Within DD-r²SCAN, carbon at an interstitial site (C_{i}) in alpha-quartz SiO2 (P3221) (lowest-energy configuration for each charge state) (remark: not checked against measurements) is found to have a relaxation volume for q = -2, EF at the VBM of 7.3 Å³, a relaxation volume for q = -2, EF at the CBM of -34.0 Å³, a formation energy shift per percent of tensile biaxial (001) strain, q = -2, at EF = EV of -71 meV/%, a minimum ∂E_form/∂ε over orientations, uniaxial tension along [100] with lateral relaxation, charge state -2, Fermi level at Ev of -73 meV/% and an upper limit over orientations of the formation energy vs. tensile strain slope, uniaxial stress along [100], charge -2, Fermi energy at the valence band edge of -1 meV/%.